First-principles data

r2SCAN with HSE06 band edges predicts that interstitial W in monoclinic ZrO2 [P21/c] (remark: further charges may be stable) has a charge-state transition level (+6/+5) referenced to the VBM of 1.30 eV, a charge-state transition level (+6/+5) under the CBM of 3.90 eV, a charge-state transition level (+5/+4) referenced to the VBM of 2.05 eV, a charge-state transition level (+5/+4) under the CBM of 3.16 eV, a charge-state transition level (+4/+3) referenced to the VBM of 2.61 eV and a charge-state transition level (+4/+3) under the CBM of 2.60 eV.
DD-RSH-CAM gives S(Mo) in 3R-MoS2 [R3m] (remark: further charges may be stable) a charge-state transition level (0/-1) referenced to the VBM of 0.70 eV and a charge-state transition level (0/-1) under the CBM of 0.64 eV.
DD-RSH-CAM predicts that V(Se) in Tl2GeSe3 [P-1] (lattice site 2i, frac. coords [0.24, 0.78, 0.08]) (remark: further charges may be stable; From another starting structure this defect rearranged the whole cell, so a lower form exists, its energies are upper limits, and its levels may be wrong) has a charge-state transition level (+2/0) referenced to the VBM of 0.24 eV and a charge-state transition level (+2/0) under the CBM of 1.49 eV.
r2SCAN with HSE06 band edges predicts that Zr(Ga) in monoclinic Ga2O3 (lattice site 4i, frac. coords [0.34, 0, 0.19]) (remark: further charges may be stable) has a charge-state transition level (+1/0) referenced to the VBM of 4.15 eV.
DD-RSH-CAM gives V(O) in TiGe2O6 [C2/c] a charge-state transition level (+2/0) referenced to the VBM of 4.63 eV, a charge-state transition level (+2/0) under the CBM of 2.51 eV, a charge-state transition level (0/-1) referenced to the VBM of 4.66 eV and a charge-state transition level (0/-1) under the CBM of 2.48 eV.
r2SCAN with HSE06 band edges predicts that Fe(Zr) in ordered Zr0.5Ti0.5O2 [P2/c] (remark: further charges may be stable) has a charge-state transition level (+4/+3) referenced to the VBM of 0.77 eV.
HSE gives V(P) in Cu4SiP8 [I4_1/a] (on the 16f position with (x, y, z) = (0.15, 0.48, 0.1)) a charge-state transition level (-1/-2) referenced to the VBM of 1.35 eV, a charge-state transition level (-1/-2) under the CBM of 0.57 eV, a charge-state transition level (-2/-3) referenced to the VBM of 1.60 eV and a charge-state transition level (-2/-3) under the CBM of 0.32 eV.
r2SCAN with HSE06 band edges gives W(i) in Y6WO12 [R-3] (remark: further charges may be stable) a charge-state transition level (+6/+4) referenced to the VBM of 1.97 eV, a charge-state transition level (+6/+4) under the CBM of 2.56 eV, a charge-state transition level (+4/+3) referenced to the VBM of 2.97 eV, a charge-state transition level (+4/+3) under the CBM of 1.57 eV, a charge-state transition level (+3/+2) referenced to the VBM of 3.20 eV and a charge-state transition level (+3/+2) under the CBM of 1.33 eV.
r2SCAN with HSE06 band edges predicts that a vanadium substitutional on cadmium in Na3Cd2AsO6 [C2/m] has a charge-state transition level (+3/+2) referenced to the VBM of 0.64 eV.
r2SCAN with HSE06 band edges gives Bi(Ga) in ZnInGaO4 [R3m] (remark: further charges may be stable) a charge-state transition level (+2/+1) referenced to the VBM of 1.14 eV and a charge-state transition level (+2/+1) under the CBM of 1.87 eV.
r2SCAN with HSE06 band edges gives Bi on C's site in C [Fd-3m] a charge-state transition level (+1/0) referenced to the VBM of 4.45 eV, a charge-state transition level (+1/0) under the CBM of 0.86 eV, a charge-state transition level (0/-1) referenced to the VBM of 5.22 eV and a charge-state transition level (0/-1) under the CBM of 0.08 eV.
HSE predicts that O(As) in BeCdSn2As4 [I-4] has a charge-state transition level (+1/0) referenced to the VBM of 0.11 eV, a charge-state transition level (+1/0) under the CBM of 0.72 eV, a charge-state transition level (0/-1) referenced to the VBM of 0.25 eV and a charge-state transition level (0/-1) under the CBM of 0.58 eV.
HSE predicts that V(Zn) in Zn2GeSiN4 [P2_1] (Wyckoff position 2a (0.08, 0, 0.37)) (remark: further charges may be stable) has a charge-state transition level (+4/+2) referenced to the VBM of 0.18 eV, a charge-state transition level (+4/+2) under the CBM of 3.98 eV, a charge-state transition level (+2/+1) referenced to the VBM of 0.21 eV and a charge-state transition level (+2/+1) under the CBM of 3.94 eV.
DD-RSH-CAM predicts that V(S) in Ag2HgSnSeS3 [Cm] (4b site (0.36, 0.26, 0.24)) (remark: further charges may be stable) has a charge-state transition level (+2/0) referenced to the VBM of 0.36 eV and a charge-state transition level (+2/0) under the CBM of 0.65 eV.
HSE gives Nb(Th) in Ca2ThSi8O20 [I422] a charge-state transition level (0/-1) referenced to the VBM of 5.33 eV and a charge-state transition level (0/-1) under the CBM of 1.46 eV.
r2SCAN+rVV10 with HSE06 band edges predicts that interstitial As in Sr3Al2As4 [C2/c] has a charge-state transition level (0/-1) referenced to the VBM of 0.74 eV and a charge-state transition level (0/-1) under the CBM of 1.03 eV.
HSE predicts that V(S) in PtS2 [R-3m] has a charge-state transition level (+1/0) referenced to the VBM of 0.50 eV, a charge-state transition level (+1/0) under the CBM of 1.57 eV, a charge-state transition level (0/-1) referenced to the VBM of 1.54 eV, a charge-state transition level (0/-1) under the CBM of 0.54 eV, a charge-state transition level (-1/-2) referenced to the VBM of 1.98 eV and a charge-state transition level (-1/-2) under the CBM of 0.09 eV.
HSE gives Ni(Si) in amorphous Hf0.1667Si0.1667O0.6667 (average over sites) (remark: this method failed its lab check; a learned potential made the glass) a charge-state transition level (0/-1) referenced to the VBM of 1.27 eV, a charge-state transition level (0/-1) under the CBM of 4.66 eV, a charge-state transition level (-1/-2) referenced to the VBM of 2.77 eV, a charge-state transition level (-1/-2) under the CBM of 3.17 eV, a charge-state transition level (-2/-3) referenced to the VBM of 5.39 eV and a charge-state transition level (-2/-3) under the CBM of 0.55 eV.
HSE predicts that H(i) in Ag3SbSe2S2 [C2] (remark: further charges may be stable) has a charge-state transition level (+1/-1) referenced to the VBM of 1.03 eV and a charge-state transition level (+1/-1) under the CBM of 0.05 eV.
HSE gives Sr(La)–Sr(La) in rhombohedral LaAlO3 [R-3c] (remark: the host may rearrange around Sr_La–Sr_La(+2); the host may rearrange around Sr_La–Sr_La(+1)) a charge-state transition level (+2/+1) referenced to the VBM of 0.01 eV and a charge-state transition level (+2/+1) under the CBM of 5.45 eV.
r2SCAN with HSE06 band edges gives Fe(i) in bixbyite Sc2O3 (remark: further charges may be stable) a charge-state transition level (+4/+3) referenced to the VBM of 0.76 eV.
r²SCAN predicts that Ag on La's site in amorphous La2O3 (mean over sites) (remark: the same calculation in HSE06 failed its lab check; a learned potential made the glass) has a charge-state transition level (-1/-2) referenced to the VBM of 1.03 eV.
HSE predicts that V(Bi) in BiRhS [P2_13] has a charge-state transition level (+2/+1) referenced to the VBM of 0.03 eV, a charge-state transition level (+2/+1) under the CBM of 0.91 eV, a charge-state transition level (+1/0) referenced to the VBM of 0.34 eV and a charge-state transition level (+1/0) under the CBM of 0.60 eV.
r2SCAN with HSE06 band edges gives Al on Ti's site in CsNaTiO3 [Cmcm] a charge-state transition level (+1/0) referenced to the VBM of 0.85 eV.